First-principles data

(NH4)2B4O7·H2O (space group C2), window: 50 400 / r²SCAN+rVV10 / I_IR of the most intense line in the range 50–400 cm⁻¹ 96 km/mol per formula unit / volume-normalised total infrared band strength in the range 50–400 cm⁻¹ 5.01 km/mol per Å³ / intensity of the strongest IR band in the 50–400 cm⁻¹ region relative to the total IR intensity at all frequencies 1 % / frequency of the highest optical mode at q = 0 neglecting LO–TO splitting 3557 cm⁻¹